Simulation summary

| formula | space group | system | method | remark | isotropic hyperfine interaction with the oxygen-17 nucleus [MHz] | A_dip(¹⁷O) (A∥ = A_iso + 2A_dip) [MHz] | CQ(¹⁷O) [MHz] | Voronoi spin population of the atom [electrons] |
|---|---|---|---|---|---|---|---|---|
| o-HfO2 | Pca21, #29 | substitutional Y impurity at the Hf site adjacent to a substitutional C impurity at the O site (Y_Hf–C_O), charge 0, spin 1/2, on the O site with 4 Hf at a mean 2.18 Å, about C1 symmetry, nucleus: O with 3 Hf at 2.04 to 2.14 Å, 2.68 Å from the atom with the most spin | DD-PBE0 on HSE06 geometries | the electron may be partly the host's own | -11.9 | -5.55 | 1.59 | 0.038 |
| monoclinic ZrO2 | - | substitutional Ti impurity at the Zr site (Ti_Zr), charge -1, spin 1/2, about C1 symmetry, nucleus: O with 2 Zr at 2.01 to 2.12 Å and 1 Ti at 2.05 Å, 2.05 Å from the atom with the most spin | PBEsol on HSE06 geometries | - | 5.48 | -1.49 | 0.67 | 0.016 |